| formula | system | functional | remark | result |
|---|---|---|---|---|
| single gas-phase pair of neutral Si and Ga atoms | lowest state found, referenced to the free atoms | scalar-relativistic r2SCAN | not checked against measurements | interatomic potential at 1.8 Å 0.193 eV; interatomic potential at 2 Å -1.686 eV; interatomic potential at 2.2 Å -2.467 eV |
| single gas-phase pair of neutral Kr and Pb atoms | lowest state found, referenced to the free atoms | scalar-relativistic LDA | not checked against measurements | interatomic potential at 0.35 Å 10053.0 eV; interatomic potential at 0.4 Å 6945.7 eV; interatomic potential at 0.45 Å 4890.7 eV; interatomic potential at 0.5 Å 3487.3 eV; interatomic potential at 0.6 Å 1896.1 eV; interatomic potential at 0.7 Å 1113.4 eV |
| single gas-phase pair of neutral Ag and Hg atoms | lowest state found, referenced to the free atoms | scalar-relativistic MP2 | not checked against measurements; less sure, as one determinant describes the pair poorly | interatomic potential at 1 Å 312.7 eV |
| an isolated pair of neutral O and Cd atoms | lowest electronic state found, relative to the separate atoms | scalar-relativistic Hartree-Fock | not checked against measurements | interatomic potential at 0.5 Å 781.7 eV; interatomic potential at 0.6 Å 429.7 eV; interatomic potential at 0.7 Å 247.8 eV; interatomic potential at 0.8 Å 149.4 eV; interatomic potential at 0.9 Å 92.71 eV; interatomic potential at 1 Å 58.32 eV |
| single gas-phase pair of neutral F and Kr atoms | lowest state found, referenced to the free atoms | scalar-relativistic MP2 | not checked against measurements | interatomic potential at 1.6 Å 3.241 eV; interatomic potential at 1.8 Å 1.311 eV; interatomic potential at 2 Å 0.637 eV; interatomic potential at 2.2 Å 0.310 eV; interatomic potential at 2.4 Å 0.132 eV |
| single gas-phase pair of neutral Sc and La atoms | lowest state found, referenced to the free atoms | scalar-relativistic PBE0 | not checked against measurements | interatomic potential at 2.2 Å -0.872 eV; interatomic potential at 2.4 Å -1.281 eV |
| single gas-phase pair of neutral Fe and Lu atoms | lowest state found, referenced to the free atoms | scalar-relativistic r2SCAN | not checked against measurements | interatomic potential at 0.7 Å 650.6 eV; interatomic potential at 0.8 Å 357.7 eV; interatomic potential at 0.9 Å 201.6 eV; interatomic potential at 1 Å 116.4 eV; interatomic potential at 1.1 Å 67.81 eV; interatomic potential at 1.2 Å 39.09 eV |
| single gas-phase pair of neutral S and Cs atoms | lowest state found, referenced to the free atoms | scalar-relativistic LDA | not checked against measurements | interatomic potential at 1.2 Å 77.12 eV; interatomic potential at 1.3 Å 51.29 eV; interatomic potential at 1.4 Å 33.56 eV; interatomic potential at 1.5 Å 21.69 eV; interatomic potential at 1.6 Å 13.80 eV; interatomic potential at 1.8 Å 4.743 eV |
| an isolated pair of neutral Li and Ni atoms | lowest electronic state found, relative to the separate atoms | scalar-relativistic r2SCAN | not checked against measurements | interatomic potential at 0.3 Å 713.7 eV; interatomic potential at 0.35 Å 480.6 eV; interatomic potential at 0.4 Å 336.7 eV; interatomic potential at 0.45 Å 243.8 eV; interatomic potential at 0.5 Å 180.8 eV; interatomic potential at 0.6 Å 102.8 eV |
| single gas-phase pair of neutral B and Zn atoms | lowest state found, referenced to the free atoms | scalar-relativistic LDA | not checked against measurements | interatomic potential at 1.4 Å 3.451 eV; interatomic potential at 1.5 Å 1.782 eV; interatomic potential at 1.6 Å 0.571 eV; interatomic potential at 1.8 Å -0.656 eV; interatomic potential at 2 Å -1.029 eV |
| single gas-phase pair of neutral Ga and Ba atoms | lowest state found, referenced to the free atoms | scalar-relativistic LDA | not checked against measurements | interatomic potential at 0.7 Å 803.4 eV; interatomic potential at 0.8 Å 482.6 eV; interatomic potential at 0.9 Å 294.6 eV; interatomic potential at 1 Å 186.7 eV; interatomic potential at 1.1 Å 122.7 eV; interatomic potential at 1.2 Å 82.70 eV |
| single gas-phase pair of neutral P and Ga atoms | lowest state found, referenced to the free atoms | scalar-relativistic r2SCAN | not checked against measurements | interatomic potential at 1.1 Å 42.57 eV; interatomic potential at 1.2 Å 27.50 eV; interatomic potential at 1.3 Å 17.35 eV; interatomic potential at 1.4 Å 10.44 eV; interatomic potential at 1.5 Å 5.796 eV; interatomic potential at 1.6 Å 2.742 eV |
| single gas-phase pair of neutral C and Pt atoms | lowest state found, referenced to the free atoms | scalar-relativistic ωB97M-V | not checked against measurements; lacks spin-orbit coupling, which matters here | interatomic potential at 0.8 Å 126.5 eV; interatomic potential at 0.9 Å 69.89 eV; interatomic potential at 1 Å 37.44 eV; interatomic potential at 1.1 Å 18.43 eV; interatomic potential at 1.2 Å 7.166 eV; interatomic potential at 1.3 Å 0.571 eV |
| single gas-phase pair of neutral He and Mo atoms | lowest state found, referenced to the free atoms | scalar-relativistic MP2 | not checked against measurements | interatomic potential at 1.3 Å 6.041 eV; interatomic potential at 1.4 Å 4.247 eV; interatomic potential at 1.5 Å 2.910 eV; interatomic potential at 1.6 Å 2.041 eV; interatomic potential at 1.8 Å 1.094 eV; interatomic potential at 2 Å 0.652 eV |
| single gas-phase pair of neutral Sc and Br atoms | lowest state found, referenced to the free atoms | scalar-relativistic LDA | not checked against measurements | interatomic potential at 0.6 Å 724.1 eV; interatomic potential at 0.7 Å 445.5 eV; interatomic potential at 0.8 Å 286.3 eV; interatomic potential at 0.9 Å 185.7 eV; interatomic potential at 1 Å 120.3 eV; interatomic potential at 1.1 Å 78.06 eV |
| an isolated pair of neutral N and Kr atoms | lowest electronic state found, relative to the separate atoms | scalar-relativistic r2SCAN | not checked against measurements | interatomic potential at 0.4 Å 1027.7 eV; interatomic potential at 0.45 Å 743.0 eV; interatomic potential at 0.5 Å 551.1 eV; interatomic potential at 0.6 Å 324.1 eV; interatomic potential at 0.7 Å 200.1 eV; interatomic potential at 0.8 Å 122.9 eV |
| an isolated pair of neutral Sc and Pt atoms | lowest electronic state found, relative to the separate atoms | scalar-relativistic PBE0 | not checked against measurements; lacks spin-orbit coupling, which matters here | interatomic potential at 1.6 Å 2.763 eV; interatomic potential at 1.8 Å -2.549 eV; interatomic potential at 2 Å -4.311 eV |
| an isolated pair of neutral Ti and Ge atoms | lowest electronic state found, relative to the separate atoms | scalar-relativistic PBE0 | not checked against measurements | interatomic potential at 0.6 Å 658.3 eV; interatomic potential at 0.7 Å 391.5 eV; interatomic potential at 0.8 Å 247.3 eV; interatomic potential at 0.9 Å 158.9 eV; interatomic potential at 1 Å 101.6 eV; interatomic potential at 1.1 Å 64.85 eV |
| single gas-phase pair of neutral Rh and Os atoms | lowest state found, referenced to the free atoms | scalar-relativistic Hartree-Fock | not checked against measurements | interatomic potential at 0.9 Å 403.1 eV; interatomic potential at 1 Å 242.2 eV |
| single gas-phase pair of neutral In and Ir atoms | lowest state found, referenced to the free atoms | scalar-relativistic r2SCAN | not checked against measurements; lacks spin-orbit coupling, which matters here | interatomic potential at 1.8 Å 6.241 eV; interatomic potential at 2 Å 0.248 eV; interatomic potential at 2.2 Å -2.008 eV; interatomic potential at 2.4 Å -2.862 eV |
| single gas-phase pair of neutral N and Se atoms | lowest state found, referenced to the free atoms | scalar-relativistic Hartree-Fock | not checked against measurements | interatomic potential at 0.125 Å 11208.5 eV; interatomic potential at 0.15 Å 8065.4 eV; interatomic potential at 0.2 Å 4614.0 eV; interatomic potential at 0.25 Å 2941.2 eV; interatomic potential at 0.3 Å 2008.1 eV; interatomic potential at 0.35 Å 1373.7 eV |
| an isolated pair of neutral C and Mg atoms | lowest electronic state found, relative to the separate atoms | scalar-relativistic MP2 | not checked against measurements | interatomic potential at 0.3 Å 808.4 eV; interatomic potential at 0.35 Å 570.9 eV; interatomic potential at 0.4 Å 409.0 eV; interatomic potential at 0.45 Å 297.5 eV; interatomic potential at 0.5 Å 219.5 eV; interatomic potential at 0.6 Å 125.6 eV |
| single gas-phase pair of neutral P and In atoms | lowest state found, referenced to the free atoms | scalar-relativistic CCSD(T) | not checked against measurements | interatomic potential at 0.6 Å 796.8 eV; interatomic potential at 0.7 Å 488.2 eV; interatomic potential at 0.8 Å 293.6 eV; interatomic potential at 0.9 Å 178.4 eV; interatomic potential at 1 Å 111.5 eV; interatomic potential at 1.1 Å 71.62 eV |
| single gas-phase pair of neutral Ca and Hf atoms | lowest state found, referenced to the free atoms | scalar-relativistic MP2 | not checked against measurements; lacks spin-orbit coupling, which matters here | interatomic potential at 1 Å 138.1 eV; interatomic potential at 1.1 Å 90.40 eV; interatomic potential at 1.2 Å 59.63 eV; interatomic potential at 1.3 Å 39.86 eV; interatomic potential at 1.4 Å 26.84 eV; interatomic potential at 1.5 Å 18.23 eV |